Simulation summary

At the DFT-PBEsol level, Ti substituting for Nb in Li2TaNbO6 [R3] (1 in 4) shows a total magnetization of the cell of 0.999 Bohr magnetons and a maximum atom-resolved spin moment of 0.102 Bohr magnetons.
At the HSEsol level, the (11-20) surface of Mg3O2Se [P-3m1] (9.9 Å film) shows an electron affinity (EA) of 3.74 eV.
At the DFT-PBE level, an AlBAs<sub>2</sub>(11-20) slab [No. 160] (film thickness 5.5 Å) shows an ionization energy of 4.26 eV.
According to DFT-PBEsol, LuScGeSiO<sub>7</sub> [No. 1] has an enthalpy of mixing ΔH<sub>mix</sub> from the Cm end members Sc<sub>2</sub>GeSiO<sub>7</sub> and Lu<sub>2</sub>GeSiO<sub>7</sub> of -0.910 meV per atom.
According to RPBE, the (100) surface of MgTe3 [P-421m] (15.5 Å film) (remark: doubtful: it includes the strain energy of another functional's geometry) has a surface energy γ of -0.35 J/m2.
At the PET-OMAD-S (machine-learned potential) level, Hg4SnGeSe8 [C2] shows a V/N of 26.8 Å3/atom.
At the DFT (r2SCAN) level, Ag replacing Pb in CaBi<sub>2</sub>Pb [No. 123] (12.5% Ag-doped) shows a near-Fermi-level density of states (DOS, window half-width ≈ 0.4 eV) of 0.453 states/eV per atom.
According to PBE0@PBE, zinc blende cadmium telluride has a calculated lowest direct bandgap of 2.181 eV. In the lab, it shows a band gap of 1.45 eV (298 K).
At the SevenNet-0 (machine-learned potential) level, YZrB<sub>4</sub> [No. 71] shows an elastic Debye temperature θ<sub>D</sub> of 673.5 K.
At the DFT (LDA) level, a neutral S vacancy (site 3 of 3) in Ti2S3Se [P3m1] (24-atom cell) (remark: doubtful) shows a near-Fermi-level density of states (DOS, window half-width ≈ 0.4 eV) of 0.463 states/eV per atom.
At the DFT-PBEsol level, a neutral C vacancy (site 2 of 2) in CSi3 [P3m1] (under -0.5% of biaxial strain in the (0001) plane, 32-atom cell) (remark: doubtful: a label or description may not fit the structure that was computed) shows an average displacement of first-nearest-neighbor atoms away from the defect site of -0.259 angstrom.
At the DFT (LDA) level, ordered Hf<sub>0.25</sub>Zr<sub>0.75</sub>Si [No. 6] shows a near-Fermi-level density of states (DOS, window half-width ≈ 0.4 eV) of 0.294 states/eV per atom.
At the MACE-MPA-0+D3(BJ) (machine-learned potential) level, a rock salt rubidium hydride(110) slab [No. 225] (film thickness 8.4 Å) shows a surface energy γ of 0.39 J/m2.
According to PBE+D3(BJ), a free-standing 2D crystal of In4TeSeS2 [Cm, no. 8] (1 layer) (remark: doubtful) has an ionization energy of 5.58 eV.
According to MACE-MPA-0 (machine-learned potential), the neutral La vacancy in tetragonal lanthanum dicarbide (C-rich limit, 24-atom supercell) has a defect formation energy of 5.00 eV.
At the DFT-PBE level, an ordered Ga<sub>0.75</sub>Al<sub>0.25</sub>N(010) slab [No. 12] (film thickness 6.0 Å) shows a surface energy γ of 1.78 J/m2.
At the PBE0 level, Ba<sub>6</sub>PbSnO<sub>2</sub> [No. 123] shows a calculated E<sub>gap</sub> of 0.62 eV.
At the LAK level, a NbVO<sub>5</sub>(010) slab [No. 8] (film thickness 9.3 Å) shows an electron affinity (EA) of 4.94 eV.
At the r2SCAN+D3(BJ) level, a cadmium oxide(001) slab [No. 225] (film thickness 18.8 Å) (remark: doubtful: it includes the strain energy of another functional's geometry) shows a surface energy γ of 0.97 J/m2. In the lab, CdO (Fm-3m) shows a mean surface energy of 0.5 J/m² (rough surface enthalpy from heat of dissolution of powder, heat of solution calorimetry).
According to PBE0@PBE, the neutral Se vacancy (site 2 of 7) in W<sub>3</sub>MoSSe<sub>7</sub> [No. 156] (supercell size: 36 atoms) has a calculated widest band gap in the vicinity of the Fermi level of 1.698 eV and a calculated energy gap between occupied and unoccupied states of 1.698 eV.
At the DFT-PBE level, the neutral Al vacancy in yttrium orthoaluminate [No. 155] (supercell size: 40 atoms) shows a total magnetization of the cell of 3 Bohr magnetons and a maximum atom-resolved spin moment of 0.336 Bohr magnetons.
At the DFT-PBE level, Cd replacing Ga (site 1 of 2) in InGa<sub>4</sub>AlP<sub>6</sub> [No. 146] (sublattice concentration 1/8) shows a calculated widest band gap in the vicinity of the Fermi level of 1.050 eV and a calculated energy gap between occupied and unoccupied states of 0.000 eV.
According to DFT-PBEsol, an ordered Sn<sub>0.5</sub>Ge<sub>0.5</sub>(001) slab [No. 51] (H-terminated 12.3 Å slab) has a nucleus-to-nucleus film thickness excluding hydrogen atoms of 10.49 angstrom and a smallest separation between two non-hydrogen atoms of 2.533 angstrom.
According to DFT-PBEsol, the neutral K vacancy in KZnLaH<sub>6</sub> [No. 156] (supercell size: 54 atoms) has an average displacement of first-nearest-neighbor atoms away from the defect site of -0.001 angstrom and a maximum change in position of a host atom of 0.108 angstrom.
At the optB88-vdW level, an ordered SnS<sub>0.5</sub>Te<sub>0.5</sub>(11-20) slab [No. 166] (film thickness 4.3 Å) (remark: doubtful: it includes the strain energy of another functional's geometry) shows a surface energy γ of 0.29 J/m2.
At the DFT-PBEsol level, an ordered Ge<sub>0.25</sub>Si<sub>0.75</sub>(11-20) slab [No. 156] (H-terminated 3.9 Å slab) shows an ionization energy of 5.57 eV.
According to rSCAN, the (001) facet of baddeleyite (zirconium dioxide) (film thickness 10.6 Å) (remark: doubtful: it includes the strain energy of another functional's geometry) has a surface energy γ of 1.58 J/m2. Measurements on ZrO2 (monoclinic, P21/c) find a mean surface energy of 2.9 J/m² (surface enthalpy, hydrated surface, averaged over facets, calorimetry on nanoparticles).
At the non-SCC DFTB (tight binding) level, the (001) facet of stishovite (silica) (film thickness 5.4 Å) shows a surface energy γ of 0.40 J/m2. As measured, SiO2 (phase not stated) has a mean surface energy of 0.307 J/m² (silica).
According to DFT-PBEsol, a RhPb<sub>2</sub>(101) slab [No. 140] (film thickness 8.8 Å) has a surface energy γ of 0.72 J/m2.
At the DFT-PBE level, the (110) surface of Ta2ReRu [Fm-3m] (9.0 Å film) shows a WF of 4.70 eV.
At the DFT-PBEsol level, the (110) surface of Pb3S2Se [I4/mmm] (12.0 Å film) shows an ionization energy of 4.39 eV.
At the RPBE level, an ordered Si<sub>0.5</sub>Ge<sub>0.5</sub>(11-20) slab [No. 156] (H-terminated 6.0 Å slab) shows an ionization energy of 4.69 eV.